Simulation summary

MgScIrGe [F-43m] | PET-OMat-S (machine-learned potential) | lowest zone-centre optic mode frequency (negative when imaginary): 109.4 cm-1 | mean phonon thermal conductivity κ_ph at a temperature of 300 K: 1.958 W/m·K | average lattice thermal conductivity of the isotopically pure crystal at 300 K: 1.970 W/m·K
BaPtZn3 [I4mm] | PET-OMAD-S (machine-learned potential) | lowest zone-centre optic mode frequency (negative when imaginary): 63.59 cm-1
LuAgO [P4/nmm] | AM05 | lowest zone-centre optic mode frequency (negative when imaginary): 48.18 cm-1
SrMgO2 [P4/nmm] | SevenNet-l3i5 (machine-learned potential) | lowest zone-centre optic mode frequency (negative when imaginary): 68.06 cm-1